compound  theory  remark  result
Ta/Re(0001) (single adatom, B step, triangular microfacet)  r2SCAN+rVV10  this method missed its lab check on barriers  hopping activation energy on the upper side of the step, on the terrace 0.266 eV; Ea for hopping along the step foot 0.372 eV; interlayer hopping barrier Ea, upper step edge → lower terrace 1.659 eV; Ehrlich-Schwoebel (ES) barrier, hopping mechanism, as descent saddle minus terrace saddle 1.416 eV; activation energy for step descent via the exchange mechanism, starting at the upper edge 0.942 eV; Ehrlich–Schwöbel barrier via atomic exchange (saddle-point energy at the step minus that on the terrace) 0.699 eV
a single Pt adatom at a close-packed step of Au(100)  r2SCAN+rVV10  this method missed its lab check on barriers; the search for paths was incomplete; the adatom is metastable, as it's lower once it enters or rearranges the surface; a saddle lies slightly off the traced path  hopping activation energy on the upper side of the step, on the terrace 1.214 eV; Ea for hopping along the step foot 0.679 eV; interlayer hopping barrier Ea, upper step edge → lower terrace 1.531 eV; Ehrlich-Schwoebel (ES) barrier, hopping mechanism, as descent saddle minus terrace saddle 0.237 eV; activation energy for step descent via the exchange mechanism, starting at the upper edge 0.297 eV; Ehrlich–Schwöbel barrier via atomic exchange (saddle-point energy at the step minus that on the terrace) -0.997 eV
single antimony adatom at an A-type step, with its square microfacet, on Zn(0001)  PBEsol  the same calculation in r2SCAN+rVV10 missed its lab check on barriers  hopping activation energy on the upper side of the step, on the terrace 0.128 eV; Ea for hopping along the step foot 0.508 eV; interlayer hopping barrier Ea, upper step edge → lower terrace 0.066 eV; Ehrlich-Schwoebel (ES) barrier, hopping mechanism, as descent saddle minus terrace saddle -0.062 eV; activation energy for step descent via the exchange mechanism, starting at the upper edge 0.066 eV; Ehrlich–Schwöbel barrier via atomic exchange (saddle-point energy at the step minus that on the terrace) -0.062 eV
Sb/Ti(0001) (single adatom, B step, triangular microfacet)  PBEsol  the same calculation in r2SCAN+rVV10 missed its lab check on barriers; the program warned about an electronic state  hopping activation energy on the upper side of the step, on the terrace 0.092 eV; Ehrlich-Schwoebel (ES) barrier, hopping mechanism, as descent saddle minus terrace saddle 0.680 eV; Ehrlich–Schwöbel barrier via atomic exchange (saddle-point energy at the step minus that on the terrace) -0.061 eV